formula & system & method & remark & result \\
\hline
Si_C defect near the SiO2/4H-SiC interface, polar-face model 3 & in 4H-SiC, 6.4 Å from Si-face SiO2/4H-SiC(0001) interface 1, site coordinated by 4 Si & TASK & one site in one model; the same calculation in HSE06 missed its lab check & effective Hubbard correlation energy U of the defect at charge +1 0.53 eV \\
V_Si near the interface of HfO2-capped SiO2 on Si0.75Ge0.25(001) strained to Si & distance 1.6 Å into Si0.75Ge0.25 from interface 4, (001) lower face of Si0.75Ge0.25 meeting SiO2, site coordinated by 4 Si & HSE06 & one site in one model; the defect moves or rebonds away from this site; includes a wider rearrangement of the stack; not converged with the cell's size; this method missed its lab check & effective Hubbard correlation energy U of the defect at charge +1 -0.18 eV; effective Hubbard correlation energy U of the defect at charge 0 0.85 eV \\
near-interface oxygen interstitial in a-Al2O3/bixbyite-In2O3(001) & 0.0 Å into the amorphous Al2O3 from interface 2, bonded to 1 Al + 1 In + 1 O at charge +2, bonded to 4 In at charge -2 & HSE06 & one site in one model; the defect moves or rebonds away from this site; its depth differs with its charge; this method missed its lab check & effective Hubbard correlation energy U of the defect at charge 0 2.04 eV; effective Hubbard correlation energy U of the defect at charge -1 -0.94 eV \\
copper interstitial close to the amorphous Al2O3/amorphous InGaZnO4 interface & 1.2 Å from interface 1 in a-InGaZnO4, bonded to 4 O for q = +3 and to 3 O for q = +1 & r²SCAN & one site in one model; not converged with the cell's size & effective Hubbard correlation energy U of the defect at charge +2 1.38 eV \\
interstitial H near the Si(001)/HfSiO4 interface & d = 3.7 Å into Si from interface 1, upper HfSiO4/Si(001) face, 2-fold Si coordination for q = +1, 1-fold for q = -1 & r²SCAN & one site in one model; its depth differs with its charge; the same calculation in HSE06 missed its lab check & effective Hubbard correlation energy U of the defect at charge 0 -0.55 eV \\
vacant O site near the interface of the ZrO2/SiO2 stack on the (001) face of Si & a-ZrO2 region, 3.7 Å from interface 3 (second interface of SiO2 with ZrO2), 3-fold coordinated to Zr & TASK & one site in one model; a lower structure may be missing; the same calculation in HSE06 missed its lab check & effective Hubbard correlation energy U of the defect at charge +1 -0.10 eV \\
indium interstitial close to the amorphous HfO2/amorphous In3GaZn2O8 interface & 0.7 Å deep into amorphous In3GaZn2O8 (interface 1), Q = +3 bonded to 5 O, Q = +1 bonded to 1 Hf + 3 O + 1 Zn & HISS & one site in one model; the same calculation in HSE06 missed its lab check & effective Hubbard correlation energy U of the defect at charge +2 -1.11 eV \\
Pt on Si's site near the interface of pseudomorphic Si0.75Ge0.25 on Si(001) & 1.9 Å into the Si from interface 1, at a site bonded to 4 Si & HSE06 & one site in one model & effective Hubbard correlation energy U of the defect at charge +1 0.21 eV; effective Hubbard correlation energy U of the defect at charge 0 0.60 eV; effective Hubbard correlation energy U of the defect at charge -1 0.35 eV \\
an N vacancy near the interface of SiO2 on the polar faces of Al0.25Ga0.75N & 0.7 Å into the Al0.25Ga0.75N from interface 2, the N face, (000-1), of Al0.25Ga0.75N against SiO2, at a site bonded to 1 Al + 2 Ga + 1 Si & TASK & one site in one model; the defect moves or rebonds away from this site; the same calculation in HSE06 missed its lab check & effective Hubbard correlation energy U of the defect at charge 0 0.44 eV \\
Ge vacancy near the SiO2/relaxed Si0.25Ge0.75(001) interface & z = 3.3 Å into Si0.25Ge0.75, with z = 0 at interface 2, site surrounded by 3 Ge and 1 Si nearest neighbours & r²SCAN & one site in one model; a nearby site is lower; a lower state of another sort isn't counted; the same calculation in HSE06 missed its lab check & effective Hubbard correlation energy U of the defect at charge 0 0.35 eV; effective Hubbard correlation energy U of the defect at charge -1 0.46 eV; effective Hubbard correlation energy U of the defect at charge -2 0.40 eV \\
•N≡Si2Ga center near the Si3N4 interface with polar GaN surfaces & 1.3 Å deep in a-Si3N4 on Ga-face GaN (0001), interface 1 & TASK & one site in one model; the carrier is trapped on other atoms nearby; involves a charge at which the stack's own anions bond to each other; the same calculation in HSE06 missed its lab check & effective Hubbard correlation energy U of the defect at charge 0 0.10 eV \\
N_O defect near the interface between amorphous SiO2 and the amorphous InGaZnO4 beneath it & 2.5 Å from interface 1 in a-InGaZnO4, coordinated by 1 Ga, 1 In and 1 Zn & r²SCAN & one site in one model; includes a wider rearrangement of the stack; not converged with the cell's size; the same calculation in HSE06 missed its lab check & effective Hubbard correlation energy U of the defect at charge +1 -1.02 eV; effective Hubbard correlation energy U of the defect at charge 0 0.44 eV \\
interstitial O near the Al2SiO5/GaN(0001) interface & 5.4 Å into the GaN from interface 2, the N face, (000-1), of GaN against Al2SiO5, bonded to 4 Ga at charge +2, bonded to 3 Ga at charge -2 & HISS & one site in one model; the same calculation in HSE06 missed its lab check & effective Hubbard correlation energy U of the defect at charge -1 -1.61 eV \\
interstitial O near the interface of amorphous Al2O3 on amorphous In3GaZn2O8 & 5.6 Å into the amorphous Al2O3 from interface 1, bonded to 1 Al + 1 O at charge 0, bonded to 3 Al at charge -2 & HISS & one site in one model; the defect moves or rebonds away from this site; its depth differs with its charge; the same calculation in HSE06 missed its lab check & effective Hubbard correlation energy U of the defect at charge -1 -0.49 eV \\
interstitial H near the SiO2/Si0.75Ge0.25(110) interface, with the Si0.75Ge0.25 strained to Si & 0.2 Å from interface 1 inside Si0.75Ge0.25, charge-dependent bonding: 1 Si at +1, 1 Si at -1 & r²SCAN & one site in one model; its rebonding leaves an atom further out short of a bond; its depth differs with its charge; the same calculation in HSE06 missed its lab check & effective Hubbard correlation energy U of the defect at charge 0 -0.65 eV \\
an interstitial O2 molecule in amorphous In-Ga-Zn oxide (In:Ga:Zn = 1:4:1) & at a site beside a void where it rests at charge 0 as a triplet O2 molecule, with O bonded to no metal, and O bonded to In at 2.50 Å & r²SCAN & a learned potential made the glass; not checked against measurements, and a related check on crystals missed; one site in one model & effective Hubbard correlation energy U of the defect 0.19 eV \\